Calculated properties

formula; case; method; remark; mean bond length of F bound to 1 cation (at the face with the lower vacuum level) [Å]; mean Bader charge of F bound to 1 cation (at the face with the lower vacuum level) [e]; mean d(M–O_3c) on the lower-E_vac face [Å]; ⟨q_Bader⟩ of O bound to 3 cations at the lower-E_vac surface [e]; average bond length d of OH with 2 cation neighbors on the lower-vacuum-level side [Å]; mean q_Bader of OH bound to 2 cations (face with lower E_vac) [e]
a free-standing (011) film of 8 cation layers cut from monoclinic (P21/c) Hf0.5Zr0.5O2; Hf and Zr in alternate planes, with 1 HF taken up on each face per 38 Å² cell; r²SCAN+rVV10; "not checked against measurements; sensitive to the arrangement of H"; 1.92; -0.72; 2.11; -1.31; 2.17; -0.68